DFT results

Calculations on Rb2NbCl3F (Immm) with r2SCAN yield an electronic DOS in a window of about ±0.2 eV centered on the Fermi energy of 0.668 states/eV per atom.